| Crystal | Case | Method | Remark | Result |
|---|---|---|---|---|
| clean stepped Si(001)-2×1 with rebonded SB steps | reaction AsH2C(CH3)3(g) → AsHC(CH3)3* + H* (dissociative adsorption) at the two atoms of the upper terrace's last dimer (bare Si and bare Si), A = 4.73 nm² per surface cell | HSE06-D3(BJ)//r2SCAN+rVV10 | not checked against measurements; a bare dimer is flat rather than buckled in some state; other bonds change too; the steps were kept buckled, though a level form with spins is lower in some methods | adsorption energy before reaction (negative if bound) -1.91 eV |
| trimethylsilylated α-cristobalite SiO2(101) with 2.4 OSiMe3 and 2.4 OH per nm² | etch step (*O)Si(CH3)3 + HF(g) → (*O)SiF(CH3)2 + CH4(g) (HF replacing CH3), surface area of 1.63 nm² per cell | r2SCAN+rVV10 | not checked against measurements | adsorption energy before reaction (negative if bound) -0.41 eV; ΔEr from isolated reactants to desorbed products -1.80 eV; energy of the separated products relative to the separated reactants, at the most favourable site found -2.02 eV; reaction energy from the separated reactants to the adsorbed products, before desorption -1.97 eV |